Computed values

* carborundum (space group F-43m), Cu_Si substitutional defect at a 90° Shockley partial with C core, Burgers vector 1/6⟨112⟩, line along ⟨110⟩, glide plane (111), core structure: glide set, with the double-period reconstruction, one defect per 12.3 Å of line: dielectric-dependent r2SCAN hybrid on r2SCAN geometries (remark: the same calculation in r2SCAN missed its lab check in Si) E<sub>b</sub> to the dislocation (q = 0, E<sub>b</sub> > 0 attractive) 1.71 eV